DFT results

Formula & Case & Theory & Remark & Result \\
\hline
C–O bond scission of adsorbed CO to C* and O* on Ru(10-15) & - & RPBE//rev-vdW-DF2 & not checked against measurements & ΔE of reaction with adsorbates at infinite separation -0.35 eV \\
CH2CCHC(ads) → CHCCHC(ads) + H(ads) on the Rh(111) surface & - & rev-vdW-DF2 & not checked against measurements & ΔE of reaction with adsorbates at infinite separation 0.01 eV \\
clean W(110) & reaction MoCl5 → MoCl5* (between the inhibitors) at a full inhibitor layer of 1-hexene (bound by BuCHCH2 → C6H11* + ½ H2; 3.4 per nm²), cell footprint 1.48 nm² & rev-vdW-DF2//r²SCAN+rVV10 & not checked against measurements; the inhibitors move aside, over an unknown barrier & energy of the adsorbed products relative to the separated reactants -3.25 eV \\
the reaction MoCpCl* → Mo(Cp)* + Cl* on Mo(110) & - & rev-vdW-DF2 & this method puts whole depositions too far uphill & ΔE of reaction with adsorbates at infinite separation 0.06 eV \\